Computed values

MgC<sub>2</sub>S<sub>2</sub>O<sub>6</sub>F<sub>6</sub> in No. 148, mobile holes (h⁺)
functional: r2SCAN + spin-orbit coupling
remark: The holes are so heavy that they may hop rather than move in bands, which the calculation assumes
max. power factor/τ (T = 300 K): 14 ×10¹⁰ W/(m K² s)
max. power factor/τ (T = 600 K): 15 ×10¹⁰ W/(m K² s)
max. power factor/τ (T = 900 K): 14 ×10¹⁰ W/(m K² s)

Ag<sub>5</sub>(AsO<sub>4</sub>)F<sub>2</sub> in No. 38, electron carriers
functional: r2SCAN + spin-orbit coupling
remark: The undoped crystal's own electrons and holes change the coefficient by 10 μV/K or more up to 10¹⁹ per cm³ at 300 K, up to 10¹⁹ at 600 K and up to 10²⁰ at 900 K, and the second set's often at heavier doping and lower temperature too. Those values hang on the gap, and on giving electrons and holes the same relaxation time. r2SCAN usually makes a gap too narrow. HSE06 gives these bands a gap of 1.15 eV
maximum PF/τ at 300 K with a Seebeck coefficient of at least 100 μV/K in magnitude: 2.2 ×10¹⁰ W/(m K² s)

RbBrF<sub>6</sub> in No. 166, electron carriers
functional: r2SCAN + spin-orbit coupling
remark: The electrons are so heavy that they may hop rather than move in bands, which the calculation assumes
max. power factor/τ (T = 300 K): 14 ×10¹⁰ W/(m K² s)
max. power factor/τ (T = 600 K): 13 ×10¹⁰ W/(m K² s)
max. power factor/τ (T = 900 K): 10 ×10¹⁰ W/(m K² s)

Cs<sub>2</sub>Zn<sub>3</sub>S<sub>4</sub> in No. 72, electron carriers
functional: r2SCAN + spin-orbit coupling
max. power factor/τ (T = 300 K): 5.9 ×10¹⁰ W/(m K² s)
max. power factor/τ (T = 600 K): 19 ×10¹⁰ W/(m K² s)
max. power factor/τ (T = 900 K): 35 ×10¹⁰ W/(m K² s)

Na3NpO4(OH)2 in Fdd2, holes
functional: HSE06 + spin-orbit coupling
max. power factor/τ (T = 300 K): 5.3 ×10¹⁰ W/(m K² s)
max. power factor/τ (T = 600 K): 5.4 ×10¹⁰ W/(m K² s)
max. power factor/τ (T = 900 K): 4.9 ×10¹⁰ W/(m K² s)

InGaSnF6 in P3m1, electrons
functional: HSE06 + spin-orbit coupling
maximum PF/τ at 300 K with a Seebeck coefficient of at least 100 μV/K in magnitude: 4.5 ×10¹⁰ W/(m K² s)
maximum PF/τ at 600 K with a Seebeck coefficient of at least 100 μV/K in magnitude: 18 ×10¹⁰ W/(m K² s)

GeSe<sub>2</sub> in No. 43, mobile holes (h⁺)
functional: r2SCAN + spin-orbit coupling
remark: The holes are so heavy that they may hop rather than move in bands, which the calculation assumes
max. power factor/τ (T = 300 K): 7.3 ×10¹⁰ W/(m K² s)
max. power factor/τ (T = 600 K): 9.4 ×10¹⁰ W/(m K² s)
max. power factor/τ (T = 900 K): 11 ×10¹⁰ W/(m K² s)

chalcopyrite MgSiP<sub>2</sub> in No. 122, mobile holes (h⁺)
functional: HSE06 + spin-orbit coupling
max. power factor/τ (T = 300 K): 29 ×10¹⁰ W/(m K² s)
max. power factor/τ (T = 600 K): 55 ×10¹⁰ W/(m K² s)
max. power factor/τ (T = 900 K): 67 ×10¹⁰ W/(m K² s)

KCN in No. 59, mobile holes (h⁺)
functional: HSE06 + spin-orbit coupling
max. power factor/τ (T = 300 K): 7.6 ×10¹⁰ W/(m K² s)
max. power factor/τ (T = 600 K): 18 ×10¹⁰ W/(m K² s)
max. power factor/τ (T = 900 K): 22 ×10¹⁰ W/(m K² s)

InSbS in No. 8, electron carriers
functional: HSE06 + spin-orbit coupling
max. power factor/τ (T = 300 K): 7.8 ×10¹⁰ W/(m K² s)
max. power factor/τ (T = 600 K): 28 ×10¹⁰ W/(m K² s)
max. power factor/τ (T = 900 K): 52 ×10¹⁰ W/(m K² s)

CsAg(NO<sub>3</sub>)<sub>2</sub> in No. 12, mobile holes (h⁺)
functional: HSE06 + spin-orbit coupling
remark: The holes are so heavy that they may hop rather than move in bands, which the calculation assumes
max. power factor/τ (T = 300 K): 10 ×10¹⁰ W/(m K² s)
max. power factor/τ (T = 600 K): 10 ×10¹⁰ W/(m K² s)
max. power factor/τ (T = 900 K): 9.2 ×10¹⁰ W/(m K² s)

AuN2Te in P-1, holes
functional: HSE06 + spin-orbit coupling
max. power factor/τ (T = 300 K): 6.9 ×10¹⁰ W/(m K² s)
max. power factor/τ (T = 600 K): 13 ×10¹⁰ W/(m K² s)
max. power factor/τ (T = 900 K): 19 ×10¹⁰ W/(m K² s)

β-SnF<sub>2</sub>, mobile holes (h⁺)
functional: HSE06 + spin-orbit coupling
max. power factor/τ (T = 300 K): 4.6 ×10¹⁰ W/(m K² s)
max. power factor/τ (T = 600 K): 13 ×10¹⁰ W/(m K² s)
max. power factor/τ (T = 900 K): 22 ×10¹⁰ W/(m K² s)

PbZr3O4F6 in Fm-3m, holes
functional: HSE06 + spin-orbit coupling
max. power factor/τ (T = 300 K): 3.7 ×10¹⁰ W/(m K² s)
max. power factor/τ (T = 600 K): 10 ×10¹⁰ W/(m K² s)
max. power factor/τ (T = 900 K): 19 ×10¹⁰ W/(m K² s)

AgVF<sub>6</sub> in No. 132, electron carriers
functional: r2SCAN + spin-orbit coupling
remark: The undoped crystal's own electrons and holes change the coefficient by 10 μV/K or more up to 10¹⁹ per cm³ at 900 K, and the second set's often at heavier doping and lower temperature too. Those values, of which some even have their sign reversed, hang on the gap, and on giving electrons and holes the same relaxation time. r2SCAN usually makes a gap too narrow. HSE06 gives these bands a gap of 2.40 eV; The electrons are so heavy that they may hop rather than move in bands, which the calculation assumes
max. power factor/τ (T = 300 K): 4.7 ×10¹⁰ W/(m K² s)
max. power factor/τ (T = 600 K): 3.6 ×10¹⁰ W/(m K² s)
max. power factor/τ (T = 900 K): 2.8 ×10¹⁰ W/(m K² s)

SrCaZnSb<sub>2</sub> in No. 36, mobile holes (h⁺)
functional: HSE06 + spin-orbit coupling
max. power factor/τ (T = 300 K): 2.8 ×10¹⁰ W/(m K² s)
max. power factor/τ (T = 600 K): 9.1 ×10¹⁰ W/(m K² s)
max. power factor/τ (T = 900 K): 17 ×10¹⁰ W/(m K² s)